DFT results

Formula; Symmetry; System; Functional; Remark; ⁹³Nb HFC principal value (smallest in magnitude) [MHz]; ⁹³Nb principal hyperfine coupling constant of intermediate magnitude [MHz]; Largest-magnitude principal value of the ⁹³Nb hyperfine tensor [MHz]; Core-polarization contribution to the ⁹³Nb isotropic hyperfine coupling constant [MHz]
monoclinic HfO2; P21/c; La on Hf's site next to Nb on Hf's site, charge +1, spin 1/2, about C1 symmetry, nucleus: Nb with 7 O at 1.87 to 2.27 Å, part of the defect, 4.62 Å from the atom with the most spin; HSE06; transition-metal guests' couplings missed their lab check; 0.03; -0.50; -0.67; 0.00